DFT results

baddeleyite (ZrO₂), Te substitutional on O (Te_O), on the O site with 3 Zr neighbours at a mean 2.09 Å, net spin 1 μB at charge +3 and 0 μB at charge +2, in a metastable form at charge +3 | DFT-HSE06 (remark: it has rearranged away from the named sites; one charge is never the lowest (negative U)) | mass-weighted structural difference ΔQ = (Σ mi ΔR_i²)^½ between charge states +3 and +2: 2.29 amu^½ Å | largest atomic displacement between the +3 and +2 charge states: 0.22 angstrom
m-HfO₂, C interstitial (Cᵢ), net spin 0 μB at charge +2 and 1 μB at charge +1 | HISS | mass-weighted structural difference ΔQ = (Σ mi ΔR_i²)^½ between charge states +2 and +1: 2.66 amu^½ Å | largest atomic displacement between the +2 and +1 charge states: 0.16 angstrom
Si-I, Li-vacancy pair (Liᵢ–v_Si), net spin 2 μB at charge -1 and 1 μB at charge -2 | HISS (remark: the spin is unsure) | mass-weighted structural difference ΔQ = (Σ mi ΔR_i²)^½ between charge states -1 and -2: 1.74 amu^½ Å | largest atomic displacement between the -1 and -2 charge states: 0.23 angstrom
β-Si₃N₄, Ag interstitial (Agᵢ), net spin 0 μB at charge -1 and 1 μB at charge -2 | HISS (remark: one charge is never the lowest (negative U)) | mass-weighted structural difference ΔQ = (Σ mi ΔR_i²)^½ between charge states -1 and -2: 5.06 amu^½ Å | largest atomic displacement between the -1 and -2 charge states: 0.61 angstrom